DFT results

freestanding Ga2O3 membrane with (001) faces and 6 cation layers, taken from the β polymorph (C2/m), indexed on a 12.2 × 3.0 × 5.8 Å cell, 2×1 cell, with 1 × (O replaced by 2 F) on each face per 37 Å² cell
functional: one-shot HSE06 on r2SCAN+rVV10 orbitals and geometries
remark: not checked against measurements; the k-mesh can miss a band edge
ionisation energy (mean of both faces): 8.38 eV
electron affinity (mean of both faces): 5.21 eV
calculated band gap (counting any surface states): 3.2 eV

the gas-phase dissociation RhCp(NH3) → Rh(NH3) + Cp
functional: r2SCAN-D4//ωB97X-D3(BJ)
remark: not checked against measurements
bond dissociation energy at 0 K: 3.51 eV

aq. reaction forming Ga(OH)3(H2O) plus Sn(OH)4 from H2O plus Sn(OH)3(OGa(OH)2(H2O)), undissociated molecules at 1 mol/L in pure water, no explicit solvent
functional: DLPNO-CCSD(T)/CBS//B3LYP-D4 plus ωB97M-V/SMD solvation
remark: checked against only a few measurements
Gibbs energy of reaction at 25 °C: -0.9 kJ/mol

wurtzite BN, 180° domain wall, (31-40) wall plane, an IDB* with a kink every 3½ cells, whose step moves those kinks, at -2% biaxial strain across the polar axis
functional: HSE06 on r2SCAN+rVV10 geometries
remark: not checked against measurements
wall energy: 1000.1 mJ/m²
barrier for the whole wall to move one step: 511.7 mJ/m²

gas-phase dissociation GeH2(NMe2)⁺ → GeH(NMe2) + H⁺
functional: ωB97M-V//ωB97X-D3(BJ)
remark: not checked against measurements
dissociation energy at 0 K: 8.64 eV

HCOOH(ads) → HCOO(ads) + H(ads) on Mo(110) at a Cl precoverage of 5.3 nm⁻², 1.12 nm² cell
functional: harmonic transition-state theory on rev-vdW-DF2
remark: this method missed its lab check on clean surfaces' barriers; the barrier may be too high, as the path starts above the reactants' lowest state; the layer rearranges into a higher form than its reference, and a lower one may exist; any barrier to entering the layer is left out
log10 of the reaction probability per collision from the gas (300 °C, if the layer doesn't block it): 0.0

α-cristobalite SiO2(101) with 4.9 single silanols per nm², reaction O-WF5* + H2O2 → O-WF4(OOH)* + HF (co-reactant's ligand exchange; following O-H* + WF6 → O-WF5* + HF; the grafted W is bonded to one O of the surface), 1.63 nm² cell
functional: transition-state theory on ωB97M-V//r2SCAN+rVV10
remark: r2SCAN+rVV10 missed its lab check on barriers; a lower path may exist; the products lie above the transition state
log10 of the rate constant of crossing the barrier in s⁻¹ (from the adsorbed state, 300 °C): 2.6
log10 of the rate constant of crossing the barrier in s⁻¹ (from the adsorbed state, 400 °C): 3.8

hydrogenated amorphous carbon (a-C:H, 36 at.% H, C96H54 cell), reaction C=C + H2O → C(OH)-CH of one molecule with one C=C bond, at one 1.33 Å bond picked as typical, with the attacked C bonded to 3 C, and the double bond's other C to 3 C at angles of 108° and 125° to the bond
functional: rev-vdW-DF2 on r2SCAN+rVV10 geometries
remark: not checked against measurements; the glass is a bond-switching model
energy of the molecule beside the bond before it reacts (relative to the free gas and the empty glass): -0.06 eV

TiCp(NMe2)3 adsorbed on bare C54-TiSi2(001), coverage 0.64 per nm², intact
functional: rev-vdW-DF2
remark: not checked against measurements; the thin slab distorts; the surface is metastable, as it has a lower form
adsorption energy (negative if bound): -1.34 eV

gas-phase dissociation Ru(allyl)2(cod) → Ru(allyl)2 + cod, cod: 1,5-cyclooctadiene
functional: B2GP-PLYP-D3(BJ)//ωB97X-D3(BJ)
remark: not checked against measurements; a ground state's spin is unsure
bond dissociation energy at 0 K: 2.84 eV

amorphous oxide of Ga and Zn in the atomic ratio 1:2, O vacancy (charge +1; the missing O was bonded to 1 Ga and 2 Zn; nearest metals Ga at 1.9 Å, Zn at 2.2 Å, Zn at 2.3 Å, Zn at 3.3 Å and Zn at 3.4 Å)
functional: r2SCAN
remark: not checked against measurements; a learned potential made the glass; this form is never the stable one in HSE06
standard deviation of the whole ESR pattern from In, Ga and H hyperfine splittings: 55.8 mT
standard deviation of the whole ESR pattern from In, Ga and H hyperfine splittings (without the nucleus that adds most): 2.1 mT
participation ratio of the spin (as a share of a cell of about 160 atoms): 0.046

gaseous Cu
functional: ωB97M-V//ωB97X-D3(BJ)
ground-state spin multiplicity: 2

hafnia [#29], Mo substitutional on Hf (Mo_{Hf})
functional: HSE06
distance from the Mo atom to its nearest neighbour, O (charge -1): 2.05 Å
displacement of the Mo atom from the lattice site (charge -1): 0.24 Å
distance from the Mo atom to its nearest neighbour, O (charge -2): 2.08 Å
displacement of the Mo atom from the lattice site (charge -2): 0.45 Å
distance from the Mo atom to its nearest neighbour, O (charge -3): 2.07 Å
displacement of the Mo atom from the lattice site (charge -3): 0.62 Å

Ge [Fd-3m], recoiling Ge atom, bonded to 4 Ge, 144-atom cell at 0 K, kicked along [0.69 1 -0.38], 54° from pointing at a bonded neighbour, on a line that passes 1.3 Å from the Ge atom 4.5 Å ahead, one trajectory after a recoil of 27.1 eV
functional: r2SCAN molecular dynamics
distance of the struck atom from its site (at 59.95 fs): 4.02 Å
distance of the struck atom from its site (at 88.25 fs): 5.34 Å
distance of the struck atom from its site (at 133.49 fs): 5.80 Å
distance of the struck atom from its site (at 200.87 fs): 5.59 Å
distance of the struck atom from its site (at 299.93 fs): 5.74 Å
distance of the struck atom from its site (at 443.25 fs): 6.56 Å

OsHfGe [#189], r2SCAN structure
functional: HSE06 + Boltzmann transport with a constant mean free path
remark: the same calculation in r2SCAN missed its lab check; a component's sign depends on the scattering that is assumed; so anisotropic that a polycrystal's value can lie far from the mean
ordinary weak-field Hall coefficient at 295 K (negative if electron-like) (field along a): -1.54 ×10⁻¹⁰ m³/C
ordinary weak-field Hall coefficient at 295 K (negative if electron-like) (field along c): -26.5 ×10⁻¹⁰ m³/C
ordinary weak-field Hall coefficient at 295 K (negative if electron-like) (averaged over directions): -9.86 ×10⁻¹⁰ m³/C

cobalt disilicide [#225], cobalt-on-silicon-site plus silicon monovacancy pair
functional: r2SCAN
remark: not checked against measurements; its lowest form is 2 × Si vacancy plus Co interstitial; the vibrations may not be converged with the k-points; a lower path may exist
Vineyard attempt frequency: 14 THz

the aqueous equilibrium [Hf(OH)4(H2O)2] + C2H5NO2 ⇌ [Hf(C2H5NO2)(OH)4(H2O)] + H2O, ligand, in any protonation state: glycinate
functional: ωB97M-V/SMD//B3LYP-D4 with 12 explicit outer waters
remark: not checked against measurements, and ωB97M-V/SMD's mean absolute error on binding constants is 1.8 log units
log10 of the equilibrium constant at 25 °C: 1.8
standard Gibbs energy of reaction at 25 °C: -10.4 kJ/mol

reaction W((CH3)3CN)2(N(CH3)2)2* + O* → W(CH3C(CH2)(CH3)N)((CH3)3CN)(N(CH3)2)2* + OH* on W(110)
functional: r2SCAN+rVV10//rev-vdW-DF2
remark: this method puts whole depositions too far uphill
reaction energy (each species adsorbed separately): 0.60 eV

a-InGaZnO (In:Ga:Zn = 3:1:2), In atom (with a share of the trapped electrons; neighbours O at 2.05, 2.14, 2.15 and 2.37 Å; nearest metal In at 2.82 Å; 5.1 Å from the defect) at interstitial H (charge -1; as a hydroxyl; nearest metals Zn at 2.3 Å, In at 2.4 Å, In at 2.7 Å, In at 2.8 Å and In at 3.0 Å)
functional: r2SCAN
remark: such values missed their lab check, which had only other elements; a learned potential made the glass; metals trap two of the electrons, and in HSE06 such forms are almost never as stable as charge +1; includes a lasting rearrangement of the glass
quadrupole coupling C_Q of ¹¹⁵In: -345 MHz
field-gradient asymmetry η: 0.22

the reaction OBO* → BO* + O* on Ru(10-15)
functional: harmonic transition-state theory on optB88-vdW//rev-vdW-DF2
remark: the same calculation in rev-vdW-DF2 missed its lab check on barriers
log10 of the forward rate constant in s⁻¹ (200 °C): 1.2
log10 of the forward rate constant in s⁻¹ (300 °C): 3.3
log10 of the forward rate constant in s⁻¹ (400 °C): 4.7
log10 of the backward rate constant in s⁻¹ (300 °C, per site at unit coverages): 1.6

bare Rh(111), surface Rh atom (bonded to H and 9 Rh, and to Se of the adsorbate; 0.1 Å above the adsorbate-free surface's top heavy atom; one of 2 alike) beside reacted H2Se (split into Se (on Rh) and 2 × H (on Rh)), coverage 1.01 per nm²
functional: RPBE ΔSCF on r2SCAN+rVV10 geometries
remark: its lab check passed, but had no case like this; other products may be lower
core-level Rh 3d5/2 binding energy (from the Fermi level, calibrated to one measured line): 307.07 eV
core-level Rh 3d5/2 binding-energy shift (relative to the substrate's own line): -0.15 eV

gas-phase oxidative addition Ir(MeCp) + HI → IrH(MeCp)I
functional: r2SCAN-D4//ωB97X-D3(BJ)
remark: the same calculation in ωB97M-V missed its lab check on transition metals' reaction enthalpies; strong spin-orbit coupling is left out
reaction enthalpy at 298 K: -387.5 kJ/mol

tin-alloyed rutile TiO2 containing 1 Sn in place of Ti per 8 formula units, (110) film clamped to the lattice of IrO2, space group P1, the ideal rutile cell's axes a ≤ b
functional: LDA
remark: the same calculation in PBEsol on the r2SCAN+rVV10 structure missed its lab check
optical permittivity along a: 7.11
optical permittivity along b: 7.10
optical permittivity along c: 7.85

AlHCl + H⁻ channel of DEA to gaseous AlH2Cl
functional: B2GP-PLYP-D3(BJ)//ωB97X-D3(BJ)
remark: not checked against measurements
thermochemical threshold energy at 0 K: 2.96 eV

free-standing (111) slab of polar orthorhombic (Pca21) ZrO2 with 4 cation layers, polar axis c, with 1 × (OH⁻ added on the positive face and H⁺ added on the negative face) per 46 Å² cell
functional: PBEsol on r2SCAN+rVV10 geometries
remark: not checked against measurements; sensitive to the arrangement of H
vacuum level at the polarization's positive face minus that at its negative face: 0.32 eV

OsZr [#221], r2SCAN structure
functional: r2SCAN+SOC + Boltzmann transport with a constant mean free path
remark: not checked against measurements
transverse orbital magnetoresistance Δρ/ρ (averaged over three axes, with field times mean free path at 100 T nm): 0.82 %
transverse orbital magnetoresistance Δρ/ρ (averaged over three axes, with field times mean free path at 1000 T nm): 45 %
longitudinal orbital magnetoresistance Δρ/ρ (averaged over three axes, with field times mean free path at 100 T nm): 0.043 %
longitudinal orbital magnetoresistance Δρ/ρ (averaged over three axes, with field times mean free path at 1000 T nm): 0.86 %

CoAl [Pm-3m], free-standing 1.87 nm thick (111) film, 23 atomic layers, both faces Al-terminated
functional: PBEsol
relaxed interlayer spacing (layers 1 and 2 from the top): 0.885 Å
relaxed interlayer spacing (layers 2 and 3 from the top): 0.647 Å
relaxed interlayer spacing (layers 3 and 4 from the top): 0.939 Å

gaseous Ge(SH)3, name: tris(sulfanyl)germanium
functional: ωB97M-V without VV10//ωB97X-D3(BJ)
dipole moment: 1.68 D

h-BN-like Al0.67Sc0.33N with 8.33% B substitution on the cation sublattice, layers constrained to be planar, clamped to the wurtzite phase's (0001) plane at +2% biaxial strain, one quasi-random Al28Sc16B4N48 cell
functional: LDA
remark: not checked against measurements
lattice constant a: 3.294 Å
lattice constant c: 4.406 Å

Hf(NH)Cl4 adsorbed on Hf/N-terminated HfN(100)
functional: RPBE//rev-vdW-DF2
remark: the same calculation in rev-vdW-DF2 missed its lab check; the program warned about an electronic state
formation energy (against Hf(s), HCl(g), NH3(g) and H2(g)): -9.20 eV

initially bare MgO(100), after replacing 5.7 O per nm² by 2 F each, 1.41 nm² cell
functional: r2SCAN+rVV10
remark: a rebuilt layer, which a real surface needn't reach
mean Bader charge (added F bonded to 3 Mg): -0.91 e
mean F-Mg bond length (added F bonded to 3 Mg): 2.009 Å

reaction Cu(acac)2* + H* → Cu(acac)* + Hacac* on Al-terminated θ-CuAl2(001), Hacac: acetylacetone (enol), acac: acetylacetonate
functional: RPBE//rev-vdW-DF2
remark: this method puts whole depositions too far uphill; a bond is so stretched that an adsorbate may be little more than its pieces; the surface itself rearranges
reaction energy (each species adsorbed separately): -0.76 eV